Calculated properties

compound; case; functional; remark; dissociation energy at 0 K [eV]
gas-phase dissociation tBu-dad⁻ → (CH3)2CNCHCHNC(CH3)3 + CH3⁻; parent molecule: 1,4-di-tert-butyl-1,4-diazabutadiene; ωB97M-V//ωB97X-D3(BJ); not checked against measurements; 2.98